Ag diffusion along the coincidence interface of Ir(111) with Ti-terminated TiN(111), matched at 16:13 surface cells, rotated by 13.9°, TiN strained by 0.8% and 0.8%
functional: DFT (PBEsol)
remark: the same calculation in r2SCAN missed its lab check; an idealized interface; metastable, as the host can rebuild around the defect
energy of the pair of substitutional Ag and a vacancy on Ir sites above the most stable state of Ag there: 1.33 eV